We ran r²SCAN on beta-ZnNi (space group Pm-3m, #221) (-1.2% uniaxial deformation along [001]) (remark: without LO-TO splitting) and found that its maximum zone-center phonon frequency (no LO-TO splitting) is 251 cm-1. We ran PBEsol on NbRbO3 (space group Amm2, #38) (keeping the KNbO3 lattice) (remark: without LO-TO splitting) and found that its maximum zone-center phonon frequency (no LO-TO splitting) is 561 cm-1.